When RbCu$_{2}$MoBr$_{8}$ (No. 2) is calculated with r2SCAN+U+rVV10, the electron effective mass m$_{e}$* (5° off the b-axis) is 2.3 m_e and the effective electron mass at 8° to the [101] direction is 9.8 m_e.